With PBEsol, we obtain for Ti3Mo3Al4 in Amm2 a lattice constant a of 3.345 Å, a lattice constant b of 9.629 Å, a lattice constant c of 9.641 Å, a density of 5.769 g/cm³, a mean distance to the nearest neighbour of 2.539 Å and a shortest distance from Ti to its first shell of neighbours of 2.572 Å.

Calculations on Sn4CdS5 in I-4m2 with SevenNet-0 (machine-learned potential) yield a lowest optical phonon at the zone centre (negative if imaginary) of -77.79 cm⁻¹.

With PBE+D3, we obtain for B2PN in P-4m2 (-1.6% biaxial strain in the (001) plane) a hole mass (harmonic mean over directions) of 0.261 m_e, an energy relative to the unstrained cell of 7.113 meV/atom and a mean in-plane stress, positive in tension of -8.454 GPa.

Calculations on ordered In0.5Al0.5P0.5Sb0.5 in Pmm2 (+2% biaxial strain in the (001) plane) with LDA (VWN) (remark: doubtful: the gap is so narrow that the bands may be crossed or inverted) yield a calculated smallest direct gap of 0.122 eV.